Q: What does HISS give for Ag₂CdHfS₂Te₂ (Fmm2) (remark: doubtful)?
A: The me* is 0.72 m_e.

Task: estimate the r²SCAN result for Cu₂SiSe₃ (Cc).
Answer: calculated smallest valence-to-conduction band gap at the same k-point 0.684 eV

Task: estimate the r²SCAN+rVV10 result for scandium niobate (ScNbO₄) (Cmc2₁) (remark: doubtful).
Answer: reciprocal of the direction-averaged inverse hole effective mass 2.227 m_e

Task: estimate the PET-OMat-S+D3(BJ) (machine-learned potential) result for NaMgSb (P4/nmm).
Answer: formation energy from the elements -0.5 eV atom⁻¹

Task: estimate the r²SCAN+D3(BJ)-ATM result for KRbTiF₄Cl₂ (Cm).
Answer: static dielectric constant κ 7

Q: What does HSE06 give for AuAlS₂ (P2/c)?
A: The average distance between S and its 4 nearest neighbours is 2.398 angstrom.

Task: estimate the PBEsol result for Zr₄N₃ (R-3m).
Answer: DOS within ~0.2 eV of EF 0.582 states/eV per atom

Task: estimate the EV93 result for Bi₄SSe₃Te₂ (R3m).
Answer: calculated smallest valence-to-conduction band gap at the same k-point 0.931 eV

Task: estimate the PET-OMat-S (machine-learned potential) result for HfPdAgAl (F-43m).
Answer: lowest zone-center optical phonon frequency (negative if imaginary) 93.36 1/cm

Task: estimate the PBEsol result for HfVGe2 (Imm2).
Answer: DOS within ~0.2 eV of EF 0.880 states/eV per atom, mean carrier speed at the Fermi energy 2.365 10⁵ m/s, shear modulus (VRH average) 26.63 GPa, Young's modulus (Voigt–Reuss–Hill average) 74.76 GPa, Drude ħω_p (rms average over x, y and z) 3.095 eV and direction-averaged ρλ 15.97 10⁻¹⁶ Ω m²

Task: estimate the HSE06+BSE result for BeZn₂S₃ (Imm2).
Answer: RI at 589 nm (incl. excitons) 2.586

Task: estimate the PBEsol result for LaZnCu₄ (F-43m) (keeping the LaAuCu₄ lattice).
Answer: λe-ph 0.482 and electron mean free path λ (300 K) 4.118 nm

Q: What does r²SCAN give for Rh6ZnAgGa4 (I4/mmm)?
A: The formation energy from the elements is -0.6 eV atom⁻¹.

Q: What does MS-PBEl give for Sc₈Zr₂MgZn (I4/mmm)?
A: The DOS within ~0.4 eV of EF is 1.274 states/eV per atom.

Q: What does LDA give for BaGaBi (P3m1) (remark: without LO-TO splitting)?
A: The highest optical phonon frequency at Γ is 156 1/cm.

Task: estimate the PBEsol result for Sr₂LaFeO₆ (Fm-3m) (remark: not the ground state).
Answer: me* 0.92 m_e

Q: What does r²SCAN give for Al₃PAs₂ (I-4m2) (under an applied pressure of 1 GPa)?
A: The volume change is -1.194 %.

Measurements on NaInS2 (R-3m) find a band gap of 2.3 eV.
Q: What does DD-PBE0 give for NaInS₂ (R3m)?
A: The calculated band-gap energy is 3.0 eV.

Q: What does PBEsol give for RuCoAl₂ (Cmmm)?
A: The lowest zone-center optical phonon frequency (negative if imaginary) is 170.6 1/cm, the λe-ph is 0.230 and the electron mean free path λ (300 K) is 13.57 nm.

Q: What does r²SCAN give for KBaV₂O₆ (Fm-3m) (keeping the KBaTa₂O₆ lattice)?
A: The DOS within ~0.2 eV of EF is 0.206 states/eV per atom, the spin polarization near EF is 97.84 % and the maximum local spin moment is 0.642 μ_B.

Q: What does r²SCAN give for K₂TlCl₃ (Immm)?
A: The formation energy from the elements is -1.9 eV atom⁻¹.

Task: estimate the r²SCAN result for TlVF6 (R-3m) (on the lattice of TlTaF6) (remark: without LO-TO splitting).
Answer: highest optical phonon frequency at Γ 657 1/cm

Task: estimate the rVV10 result for TiPtS₂Te₂ (P3m1) (keeping the SnPtS₂Te₂ lattice) (remark: without LO-TO splitting).
Answer: highest optical phonon frequency at Γ 233 1/cm

Task: estimate the revPBE0 result for CsK₂Rb₂F₅ (C2/m) ([001] axis strained uniaxially by -3%).
Answer: calculated smallest valence-to-conduction band gap at the same k-point 8.819 eV

Q: What does HSE06 give for V₅Ag (Cmmm) (remark: without LO-TO splitting)?
A: The highest optical phonon frequency at Γ is 323 1/cm.

Task: estimate the PBEsol on HSE06 bands + SOC result for AlBP2 (P3m1) (at 2.5 GPa).
Answer: μn (directional avg., T = 300 K) 691.4 cm²/Vs, 300 K electron mobility parallel to the basal plane 622.1 cm²/Vs, 300 K electron mobility along the crystallographic c-axis 830.1 cm²/Vs, μh (300 K, directional average) 323.4 cm²/Vs, hole mobility within the (001) plane at 300 K 391.9 cm²/Vs and 300 K hole mobility along the crystallographic c axis 186.4 cm²/Vs

Q: What does HSE06+D3(BJ) give for Ag₂BrI (P4₂cm) (remark: doubtful: it relaxed to a cell whose proportions differ from the given one's by over 8%)?
A: The calculated smallest valence-to-conduction band gap at the same k-point is 3.007 eV.

Q: What does MACE-MPA-0 (machine-learned potential) give for Ti2MnIr2CuGa2 (P-4m2) (remark: without LO-TO splitting)?
A: The highest optical phonon frequency at Γ is 250 1/cm.

Task: estimate the r²SCAN+SOC result for RuRh2Pt (I-4m2).
Answer: cell volume per atom 14 Å³ per atom

Q: What does r²SCAN give for HfZrPdZn (P4mm)?
A: The formation energy from the elements is -0.4 eV atom⁻¹.

Task: estimate the r²SCAN result for FeCo3Ni2Zn2N2 (Fmmm).
Answer: density ρ 8.021 g/cm^3, average nearest-neighbor distance 2.026 angstrom, a 7.468 angstrom, lattice constant b 7.504 angstrom, lattice parameter c 7.519 angstrom and average distance between Fe and its 2 nearest neighbours 1.901 angstrom

Task: estimate the GW (G₀W₀@r²SCAN) result for ScSi₂TaO₈ (I-4m2).
Answer: calculated smallest valence-to-conduction band gap at the same k-point 6.037 eV